IrO₂F in Cc, temp. 300 K by DFT-r2SCAN (remark: metallic, and in good metals electrons carry most of the heat; the lattice part leaves out scattering by electrons, so may be too high) → lattice thermal conductivity κL of an individual 100 nm crystallite along the a axis 11 W/m·K, lattice thermal conductivity along the b axis within a single 100 nm grain 11 W/m·K, κL along c in a single 100 nm grain 14 W/m·K
Ag₂HfAs₂O₆ in C2/m, electrons in the conduction band by r²SCAN + SOC → Seebeck coefficient at 600 K and a carrier concentration of 1e+18 cm⁻³ -510 μV K⁻¹, Seebeck coefficient at 600 K and a carrier concentration of 1e+19 cm⁻³ -314 μV K⁻¹, Seebeck coefficient at 600 K and a carrier concentration of 1e+20 cm⁻³ -138 μV K⁻¹, Seebeck coefficient at 600 K and a carrier concentration of 1e+21 cm⁻³ -46 μV K⁻¹
Pd₈In₂S in P4/mmm by DFT-r2SCAN → plasma frequency 3.0 eV, root mean square electron velocity on the Fermi surface 0.43 ×10⁶ m/s, density of states at the Fermi level for both spins 0.31 per eV per atom, electron-phonon coupling strength 0.23, transport electron-phonon coupling constant 0.23, phonon energy at 50% of the integrated transport EPC strength λtr 14 meV
BaV(AsO₄)₂ in C2/m by r²SCAN+U (remark: has imaginary modes) → lowest phonon frequency ω_min (imaginary shown as negative) -15 cm⁻¹, phonon cutoff frequency 937 cm⁻¹
CaCrO4 in I41/a, at 300 K by DFT-r2SCAN → cubic anharmonic force as a percentage of the harmonic force at classical thermal displacements 14, percent of heat-carrying phonon scattering due to four-phonon processes 11, coherence contribution to lattice thermal conductivity in percent 12
CdZnO₂ in P4̄m2 by HSE06 + SOC → σa/τ (undoped, 900 K) 0.0011 ×10¹⁸ per Ω m s, c-axis electrical conductivity per relaxation time σ/τ of the undoped material at 900 K 0.0011 ×10¹⁸ per Ω m s
CrTeS in P3m1 by r²SCAN+rVV10 → mean Cr on-site force constant 150 N/m, mean Te on-site force constant 72 N/m, mean S on-site force constant 136 N/m
Ba2SrSeO6 in Fm-3m, at 600 K by DFT-r2SCAN → median free path ℓ of the phonons that carry heat 2.3 nm, median speed of heat-carrying phonons 2.4 km/s, median τ of heat-carrying phonons 1.4 ps